CaNiCN [P4/nmm] was studied in DFT (PBEsol), where its enthalpy of formation equals -0.59 eV atom⁻¹.
Within HISS, monoclinic MnAsSe [P2<sub>1</sub>/c] is found to have a highest spin magnetic moment among all atomic sites of 2.431 μ_B.
The Nb<sub>Ti</sub> defect in tetragonal TiIr<sub>4</sub>Zn<sub>2</sub>Ga [P4/mmm] (1 of 4 replaced) was studied in DFT (r2SCAN), where its density of states within about 0.4 eV of the Fermi energy equals 0.172 states/eV per atom.
Within HSE06+D3(BJ), the O<sub>i</sub> (q = 0) defect in monoclinic ordered MgBr<sub>0.5</sub>I<sub>1.5</sub> [Pm] (cell size N<sub>atoms</sub> = 24) is found to have a calculated maximum gap around the Fermi energy of 3.021 eV and a calculated occupied-unoccupied gap of 3.021 eV.